DFT results

1. Cu(110)/1L Bi<sub>2</sub>Te<sub>3</sub> junction: r²SCAN+rVV10 with HSE06 band edges (remark: this method failed a lab check: a barrier's change between two contacts, against spectra) p-type Schottky barrier height 1.42 eV
2. Lu on HfO<sub>2</sub>: r²SCAN with HSE06 band edges (remark: a learned potential made the glass; doubtful) p-type Schottky barrier height 4.51 eV
3. Ti<sub>3</sub>AlC<sub>2</sub>(0001)/Bi<sub>2</sub>Se<sub>3</sub>(0001) interface: r²SCAN+rVV10 with HSE06 band edges (remark: this method failed a lab check: a barrier's change between two metals on one substrate) p-type Schottky barrier height 0.823 eV
4. Pb3Mo on amorphous SiO2: r²SCAN with HSE06 band edges (remark: a learned potential made the glass; doubtful) p-type Schottky barrier height 5.36 eV
5. Co<sub>3</sub>Nb on HfO<sub>2</sub>: r²SCAN with HSE06 band edges (remark: a learned potential made the glass; doubtful) p-type Schottky barrier height 3.75 eV
6. Fm-3m Ag(110) on R-3m TlBiS2(10-14): r²SCAN+rVV10 with HSE06 band edges (remark: this method failed a lab check: a barrier's change between two metals on one substrate) p-type Schottky barrier height 0.768 eV
7. GaN covered by Ca<sub>0.6</sub>Ta<sub>0.4</sub>O<sub>1.6</sub>: r²SCAN with hybrid band edges (remark: a learned potential made the glass) valence band offset (barrier for holes) 1.49 eV
8. GaN covered by Si<sub>0.9</sub>Al<sub>0.1</sub>N<sub>1.3</sub>: r²SCAN with hybrid band edges (remark: a learned potential made the glass) valence band offset (barrier for holes) 0.0910 eV
9. Pt<sub>3</sub>Zr on ZrO<sub>2</sub>: r²SCAN with HSE06 band edges (remark: a learned potential made the glass; doubtful) p-type Schottky barrier height 3.36 eV
10. Re<sub>3</sub>Be on SiO<sub>2</sub>: r²SCAN with HSE06 band edges (remark: a learned potential made the glass; doubtful) p-type Schottky barrier height 5.09 eV
11. 4H-SiC covered by Zr<sub>0.7</sub>P<sub>0.3</sub>O<sub>2.15</sub>: r²SCAN with hybrid band edges (remark: a learned potential made the glass) valence band offset (barrier for holes) 2.36 eV
12. HfTi on SiO<sub>2</sub>: r²SCAN with HSE06 band edges (remark: a learned potential made the glass; doubtful) p-type Schottky barrier height 5.54 eV
13. Cd<sub>3</sub>Ti on Al<sub>2</sub>O<sub>3</sub>: r²SCAN with HSE06 band edges (remark: a learned potential made the glass; doubtful) p-type Schottky barrier height 4.63 eV
14. VN(100)/PbS(100) interface: r²SCAN+rVV10 with HSE06 band edges (remark: this method failed a lab check: a barrier's change between two metals on one substrate) p-type Schottky barrier height 1.06 eV
15. TiTl on HfO<sub>2</sub>: r²SCAN with HSE06 band edges (remark: a learned potential made the glass; doubtful) p-type Schottky barrier height 4.15 eV